Simulation summary

orthorhombic AlLaBr$_{6}$ in Pnna by r²SCAN => net moment 0.00 μB/atom